DFT results

We ran r²SCAN+rVV10 on a stack of two antiparallel PtSe2 monolayers slipping from the AbC AcB to the AbC BaC stacking sequence (under -2% biaxial strain, stacking listed bottom to top, anions in uppercase) (remark: this method missed its lab check) and found that its shear domain wall thickness in the FK model is 3.28 nm.

We ran DFT-LDA on an antiparallel bilayer of ZrSe2 sliding from AbC AcB to AbC BaC stacking (at -2% biaxial strain, sites lettered from the bottom, anions in capitals) (remark: the same calculation in r2SCAN+rVV10 missed its lab check; rough, as the gap is nearly or fully closed) and found that its shear domain wall thickness in the FK model is 4.13 nm.

We ran optB86b-vdW on a parallel bilayer of MoS2 sliding from AbA BcB to AbA CaC stacking (at +2% biaxial strain, sites lettered from the bottom, anions in capitals) (remark: the same calculation in r2SCAN+rVV10 missed its lab check; sensitive to the choice of valence shells) and found that its shear domain wall thickness in the FK model is 3.64 nm.

When a stack of two antiparallel PtS2 monolayers slipping from the AbC AcB to the AbC BaC stacking sequence (P_⊥ = 2 GPa, sites bottom → top, anions uppercase) is calculated with r²SCAN+rVV10 (remark: this method missed its lab check), the shear domain wall thickness in the FK model is 2.48 nm.

When a parallel bilayer of WSe2 sliding from AbA BcB to AbA CaC stacking (at +4% biaxial strain, sites lettered from the bottom, anions in capitals) is calculated with r²SCAN+rVV10 (remark: this method missed its lab check), the shear domain wall thickness in the FK model is 3.80 nm.

When a parallel bilayer of MoSe2 sliding from AbA BcB to AbA CaC stacking (sites lettered from the bottom, anions in capitals) is calculated with rev-vdW-DF2 (remark: the same calculation in r2SCAN+rVV10 missed its lab check; sensitive to the choice of valence shells), the shear domain wall thickness in the FK model is 3.71 nm.

When 2L WS2 (R-type, AbA BcB → AbA CaC sliding) (atomic planes listed from the bottom, A/B/C for anions and a/b/c for cations) is calculated with DFT-LDA (remark: the same calculation in r2SCAN+rVV10 missed its lab check), the shear domain wall thickness in the FK model is 3.94 nm.

We ran optB86b-vdW on the AbBcA BaCcB → AbBcA CbAaC sliding pathway of bilayer α-In2Se3 with its four-coordinate sides on the outside (under -4% biaxial strain, stacking listed bottom to top, anions in uppercase) (remark: the same calculation in r2SCAN+rVV10 missed its lab check; a layer's own planes slip at some shifts, so it may keep its form only by symmetry; sensitive to the choice of valence shells) and found that its shear domain wall thickness in the FK model is 3.62 nm.

When a parallel InSe homobilayer undergoing a sliding-induced stacking transition from AbbA BccB to AbbA CaaC (P_⊥ = 4 GPa, sites bottom → top, anions uppercase) is calculated with optB86b-vdW (remark: the same calculation in r2SCAN+rVV10 missed its lab check; sensitive to the choice of valence shells), the shear domain wall thickness in the FK model is 1.83 nm.

We ran rev-vdW-DF2 on a stack of two antiparallel SnS2 monolayers slipping from the AbC AcB to the AbC BaC stacking sequence (P_⊥ = 4 GPa, sites bottom → top, anions uppercase) (remark: the same calculation in r2SCAN+rVV10 missed its lab check; sensitive to the choice of valence shells) and found that its shear domain wall thickness in the FK model is 1.97 nm.

When a parallel GaSe homobilayer undergoing a sliding-induced stacking transition from AbbA BccB to AbbA CaaC (atomic planes listed from the bottom, A/B/C for anions and a/b/c for cations) is calculated with optB86b-vdW (remark: the same calculation in r2SCAN+rVV10 missed its lab check; sensitive to the choice of valence shells), the shear domain wall thickness in the FK model is 4.20 nm.

When an antiparallel bilayer of SnSe2 sliding from AbC AcB to AbC BaC stacking (under a vertical pressure of 8 GPa, sites lettered from the bottom, anions in capitals) is calculated with rev-vdW-DF2 (remark: the same calculation in r2SCAN+rVV10 missed its lab check; sensitive to the choice of valence shells), the shear domain wall thickness in the FK model is 1.53 nm.

We ran DFT-LDA on a stack of two antiparallel HfS2 monolayers slipping from the AbC AcB to the AbC BaC stacking sequence (under +4% biaxial strain, stacking listed bottom to top, anions in uppercase) (remark: the same calculation in r2SCAN+rVV10 missed its lab check) and found that its shear domain wall thickness in the FK model is 4.78 nm.

We ran optB86b-vdW on a parallel bilayer of GaS sliding from AbbA BccB to AbbA CaaC stacking (sites lettered from the bottom, anions in capitals) (remark: the same calculation in r2SCAN+rVV10 missed its lab check; sensitive to the choice of valence shells) and found that its shear domain wall thickness in the FK model is 4.28 nm.

When parallel-stacked bilayer BN sliding from the Ab Bc to the Ab Ca configuration (under +2% biaxial strain, stacking listed bottom to top, anions in uppercase) is calculated with DFT-LDA (remark: the same calculation in r2SCAN+rVV10 missed its lab check), the shear domain wall thickness in the FK model is 6.26 nm.

We ran rev-vdW-DF2 on a bilayer of MoSSe (Se-Mo-S from the bottom) on MoSSe (S-Mo-Se from the bottom) sliding from AbA BcB to AbA CaC stacking (sites lettered from the bottom, anions in capitals) (remark: the same calculation in r2SCAN+rVV10 missed its lab check; sensitive to the choice of valence shells) and found that its shear domain wall thickness in the FK model is 3.98 nm.